Computed values

HSE06 hybrid DFT run on GaN (gallium nitride), complex of a substitutional lithium impurity at the gallium site and a substitutional oxygen impurity at the nitrogen site (Li_{Ga}–O_{N}) finished: E_bind for Fermi energy at the valence band edge (energy released on pairing) = 0.80 eV, E_bind for Fermi energy at mid-gap (energy released on pairing) = 1.73 eV, E_bind for Fermi energy at the conduction band edge (energy released on pairing) = 1.73 eV, E_bind for neutral defects (energy released on pairing) = 3.89 eV
r2SCAN+rVV10 run on La3ZnO (space group Imma), (011) surface, ending in O over La and, on the other side, ending in La over Zn finished: average surface formation energy = 1.15 J/m^2, average isotropic surface stress (positive = tensile) = 1.0 N/m